Task: estimate the r2SCAN-L result for YLuV2Se8 in I-4 (remark: doubtful: the cell and its end members may not have kept one structure).
Answer: energy of mixing ΔE_mix (reference states: YVSe4 and LuVSe4, both in space group I41/a) 0.320 meV atom⁻¹